The (010) surface plane of orthorhombic Cs₂AgCuO₄ (cesium silver copper oxide) in #38 (5.2 Å slab) was studied in PBEsol, where its electron affinity χ equals 2.1 eV.
A (11-20) slab of Au-In-Sn compound Au₂InSn (slab thickness of about 8 Å, indexed in the ordered cell, In atoms nearest the surface replaced with Bi) was studied in MVS, where its WF equals 4.2 eV.